## SnCu₂Te₃ in Cm, silicon-on-copper substitution, 1 in 10
HSEsol results
near-Fermi-level density of states (DOS, window half-width ≈ 0.4 eV): 0.173 states/eV per atom

## V₄C₃Si in P6₃/mmc
mBEEF results
near-Fermi-level density of states (DOS, window half-width ≈ 0.4 eV): 0.616 states/eV per atom

## Mo₇TaN₈ in Cm, neutral molybdenum vacancy (site 1 of 5), 32-atom cell
HISS results
near-Fermi-level density of states (DOS, window half-width ≈ 0.4 eV): 0.320 states/eV per atom

## Cu3Au-type Ir₃V, iron-on-iridium substitution, 16.7% Fe
vdW-DF results
remark: doubtful
near-Fermi-level density of states (DOS, window half-width ≈ 0.4 eV): 0.882 states/eV per atom
DOS spin polarization near EF: -21.72 %
cell spin magnetic moment: 1.592 μB
maximum site-projected spin moment: 2.255 μB

## NbW3S3Se5 in Pm, N substituting for S (site 2 of 3), 1 in 6
GFN1-xTB (tight binding) results
near-Fermi-level density of states (DOS, window half-width ≈ 0.4 eV): 0.438 states/eV per atom

## ZnScLa₂ in P4mm, neutral hydrogen at an interstitial site, 32-atom cell
SOGGA results
near-Fermi-level density of states (DOS, window half-width ≈ 0.4 eV): 1.236 states/eV per atom

## Bi₃GaAg₃S₈ in R-3m
r2SCAN+D3(BJ)-ATM results
near-Fermi-level density of states (DOS, window half-width ≈ 0.4 eV): 0.272 states/eV per atom

## ordered Hf₀.₅Zr₀.₅Zn₂ in F-43m
DFT (LDA) results
near-Fermi-level density of states (DOS, window half-width ≈ 0.4 eV): 0.959 states/eV per atom

## Co₆HfGe₄Si₂ in P312, lead-on-germanium substitution (site 1 of 3), 1 in 12
OFR2 results
remark: doubtful: the cells may differ in a second way, such as a distortion that only some of them made, so their differences needn't come from the stated change
near-Fermi-level density of states (DOS, window half-width ≈ 0.4 eV): 0.619 states/eV per atom

## L12 CuAu₃, hafnium-on-gold substitution, 1 in 24
hybrid DFT (HSE06) results
near-Fermi-level density of states (DOS, window half-width ≈ 0.4 eV): 0.280 states/eV per atom

## YNi4Sb2 in P42/mnm, neutral Sb vacancy, 28-atom cell
DFT (r2SCAN) results
near-Fermi-level density of states (DOS, window half-width ≈ 0.4 eV): 0.787 states/eV per atom

## NbZrCN in P3m1, hafnium-on-zirconium substitution (site 3 of 3), 1 in 12
DFT (PBEsol) results
near-Fermi-level density of states (DOS, window half-width ≈ 0.4 eV): 0.286 states/eV per atom

## SnGaMg₁₄ in P-6m2
optB86b-vdW results
near-Fermi-level density of states (DOS, window half-width ≈ 0.4 eV): 0.418 states/eV per atom

## Sn4BiTe5 in R-3m, neutral Bi-on-Te antisite (site 1 of 3), 30-atom cell
DFT (r2SCAN) results
near-Fermi-level density of states (DOS, window half-width ≈ 0.4 eV): 0.389 states/eV per atom

## Zr3C2Si in P63/mmc
BEEF-vdW results
near-Fermi-level density of states (DOS, window half-width ≈ 0.4 eV): 0.296 states/eV per atom

## AlAg₃Au₄ in P4/mmm
DFT (r2SCAN) results
near-Fermi-level density of states (DOS, window half-width ≈ 0.4 eV): 0.259 states/eV per atom

## Al₃Zr₂ in Fdd2, indium-on-aluminum substitution (10-fold site), 1 in 18
DFT (r2SCAN) results
near-Fermi-level density of states (DOS, window half-width ≈ 0.4 eV): 0.524 states/eV per atom

## AgRh₃Sr₂Sb₄ in P-4m2, neutral strontium vacancy, 30-atom cell
hybrid DFT (HSE06) results
near-Fermi-level density of states (DOS, window half-width ≈ 0.4 eV): 0.451 states/eV per atom

## AlZr₆C₄ in P2₁/m
hybrid DFT (HSE06) results
near-Fermi-level density of states (DOS, window half-width ≈ 0.4 eV): 0.282 states/eV per atom

## Pd₇MgAs₂Te₂ in I4/mmm
DFT (r2SCAN) results
near-Fermi-level density of states (DOS, window half-width ≈ 0.4 eV): 0.392 states/eV per atom

## Al₆PtIr₂₉ in Cmmm
SG4 results
near-Fermi-level density of states (DOS, window half-width ≈ 0.4 eV): 0.869 states/eV per atom

## MoMnFeGa in F-43m, Ge substituting for Ga, 1 in 8
rMS-RPBEl results
near-Fermi-level density of states (DOS, window half-width ≈ 0.4 eV): 0.298 states/eV per atom

## Sc₁₀Ge₃Te₃ in P31m
vdW-DF3-opt1 results
near-Fermi-level density of states (DOS, window half-width ≈ 0.4 eV): 0.830 states/eV per atom

## Pt₄SSe₅Te₂ in P1, neutral sulfur-on-platinum antisite defect (site 4 of 4), 24-atom cell
rev-vdW-DF2 results
near-Fermi-level density of states (DOS, window half-width ≈ 0.4 eV): 0.288 states/eV per atom

## Ga₂In₃Mg₄ in C2/m, neutral magnesium-on-indium antisite defect (next to 4 In and 8 Mg), 36-atom cell
r2SCAN+SOC results
near-Fermi-level density of states (DOS, window half-width ≈ 0.4 eV): 0.357 states/eV per atom

## Ni₃W in Pm-3n
SG4 results
near-Fermi-level density of states (DOS, window half-width ≈ 0.4 eV): 0.421 states/eV per atom
Hill shear modulus: 58.63 GPa
VRH Young's modulus: 164.0 GPa
C11: 504.6 GPa
C12: 151.2 GPa
C44: 21.77 GPa

## Pt5Au in P4/mmm
DFT (LDA) results
near-Fermi-level density of states (DOS, window half-width ≈ 0.4 eV): 1.363 states/eV per atom

## Ni₂La₃N₃P₂ in I4/mmm
HSE03 results
near-Fermi-level density of states (DOS, window half-width ≈ 0.4 eV): 0.238 states/eV per atom

## GaNiYb in Pnma
SOGGA results
near-Fermi-level density of states (DOS, window half-width ≈ 0.4 eV): 0.624 states/eV per atom

## AlMnCa₂O₅ in Cm, silicon-on-aluminum substitution, 1 in 4
DFT (PBEsol) results
near-Fermi-level density of states (DOS, window half-width ≈ 0.4 eV): 0.077 states/eV per atom
DOS spin polarization near EF: -5.70 %
cell spin magnetic moment: 16.82 μB
maximum site-projected spin moment: 3.424 μB

## Sr2Fe3O3S2 in Pbam, neutral O vacancy (6-fold site), 40-atom cell
DFT (PBEsol) results
near-Fermi-level density of states (DOS, window half-width ≈ 0.4 eV): 0.549 states/eV per atom
DOS spin polarization near EF: -48.82 %
cell spin magnetic moment: 41.6 μB
maximum site-projected spin moment: 3.086 μB

## Y3Rh4In7 in P-1
HISS results
near-Fermi-level density of states (DOS, window half-width ≈ 0.4 eV): 0.413 states/eV per atom